Computed values

Q: What does r2SCAN+rVV10 give for the reaction Si-C + HCl → Si-Cl + H-C of one molecule with one Si-C bond in a-SiOCN (11 at.% H, Si40O40N18C10H14 supercell) (at one 1.88 Å bond picked as typical, with the attacked Si bonded to 2 O, 1 N and 1 C, and the leaving C to 4 Si at angles of 105°, 111° and 122° to the bond, at the transition state) (remark: the glass is a bond-switching model; the highest of 2 saddles; a higher saddle may lie on the way)?
A: The net Bader charge of the silicon atom under attack is 3.05 e, the partial charge (Bader) on the leaving C is -1.92 e, the Bader charge of the chlorine from the molecule is -0.74 e and the QTAIM charge of the transferred H atom is -0.13 e.

Task: estimate the r2SCAN+rVV10 result for the reaction Si-O + HCl → Si-Cl + H-O of one molecule with one Si-O bond in a-SiOₓ (x = 1.5, Si44O66 model) (at one 1.63 Å bond picked as typical, with the attacked Si bonded to 3 O and 1 Si, and the leaving O to 2 Si at an angle of 146° to the bond, at the transition state) (remark: the glass is a bond-switching model; the attacked bond doesn't fully break).
Answer: net Bader charge of the silicon atom under attack 2.62 e, partial charge (Bader) on the leaving O -1.52 e, Bader charge of the chlorine from the molecule -0.75 e and QTAIM charge of the transferred H atom 0.67 e

Task: estimate the r2SCAN+rVV10 result for the reaction Si-C + H2S → Si-SH + H-C of one molecule with one Si-C bond in hydrogenated amorphous SiC with 42 atomic percent hydrogen (simulated as Si40C44H60) (at one 1.9 Å bond picked for a low transition state, with the attacked Si bonded to 4 C, and the leaving C to 4 Si at angles of 86°, 121° and 122° to the bond, with the molecule beside it, before it reacts) (remark: the glass is a bond-switching model).
Answer: net Bader charge of the silicon atom under attack 2.72 e, partial charge (Bader) on the leaving C -2.67 e, Bader charge of the sulfur from the molecule 0.10 e and QTAIM charge of the transferred H atom -0.05 e

Q: What does r2SCAN+rVV10 give for the reaction Si-H + HBr → Si-Br + H2 of one molecule with one Si-H bond in H12Si108 model of a-Si:H with 10% H (at one 1.49 Å bond picked for a low transition state, with the attacked Si bonded to H at 1.49, Si at 2.37, Si at 2.42 and Si at 2.48 Å, and the leaving H to 1 Si, with the molecule beside it, before it reacts) (remark: a learned potential made the glass)?
A: The net Bader charge of the silicon atom under attack is 0.74 e, the partial charge (Bader) on the leaving H is -0.61 e, the Bader charge of the bromine from the molecule is -0.27 e and the QTAIM charge of the transferred H atom is 0.19 e.

Q: What does r2SCAN+rVV10 give for the reaction Si-O + NH3 → Si-NH2 + H-O of one molecule with one Si-O bond in Y2Si2O7 (amorphous) (product, typical Si–O bond of 1.64 Å, attacked Si: 4 O, leaving O: 1 Si, 2 Y at 121°, 128° to the bond) (remark: a learned potential made the glass; other bonds change too)?
A: The net Bader charge of the silicon atom under attack is 3.18 e, the partial charge (Bader) on the leaving O is -1.32 e, the Bader charge of the nitrogen from the molecule is -1.66 e and the QTAIM charge of the transferred H atom is 0.59 e.

Task: estimate the r2SCAN+rVV10 result for the reaction Si-O + HBr → Si-Br + H-O of one molecule with one Si-O bond in a-SiOₓ (x = 1.75, Si40O70 model) (in the product, at one 1.64 Å Si–O bond picked for a low product, with the attacked Si bonded to 4 O, and the leaving O to 2 Si at 128° to the bond) (remark: the glass is a bond-switching model).
Answer: net Bader charge of the silicon atom under attack 3.15 e, partial charge (Bader) on the leaving O -1.48 e, Bader charge of the bromine from the molecule -0.69 e and QTAIM charge of the transferred H atom 0.66 e

Task: estimate the r2SCAN+rVV10 result for the reaction Si-CH3 + CH3OH → Si-OCH3 + CH4 of one molecule with one Si-CH3 bond in low-k organosilicate glass (SiCOH) with a 1:1 CH3:Si ratio (Si22C22O33H66 supercell) (at one 1.85 Å bond picked for a low product, with the attacked Si bonded to 3 O and 1 C, and the leaving C to 3 H and 1 Si at angles of 111°, 111° and 112° to the bond, at the transition state) (remark: the glass is a bond-switching model).
Answer: net Bader charge of the silicon atom under attack 3.20 e, partial charge (Bader) on the leaving C -0.64 e, Bader charge of the oxygen from the molecule -1.33 e and QTAIM charge of the transferred H atom 0.57 e